amorphous SiO2 with 4.1 OH/nm², band of the symmetric Si-C stretch of CH3 bonded to Si (mixed with the motion of the slab's own bonds; one mode per cell) at the reacting site after the step O-H* + SiMe3(OEt) → O-SiMe2(OEt)* + CH4, computational cell 1.5 nm² in area; rev-vdW-DF2 (remark: one small patch, and a learned potential made the glass; the product may have lower forms); mean internuclear distance r of the bonds taking part in the stretch 1.857 Å